First-principles data

| formula | system | method | magnetic moment within the Si's atomic spheres (at 52.84 fs) [μB] | magnetic moment within the Si's atomic spheres (at 64.84 fs) [μB] | magnetic moment within the Si's atomic spheres (at 79.84 fs) [μB] | magnetic moment within the Si's atomic spheres (at 97.84 fs) [μB] | magnetic moment within the Si's atomic spheres (at 120.34 fs) [μB] |
|---|---|---|---|---|---|---|---|
| OH-terminated Si(111) | recoil ejection of Si from the surface, Si given 13.62 eV along the outward surface normal, 4 Si-Si bonds to the rest of the surface, Δz = 2.92 Å below the highest atom, 1.15 nm² cell, 0 K, single run | r2SCAN molecular dynamics | 0.25 | 0.42 | 0.48 | 0.53 | 0.56 |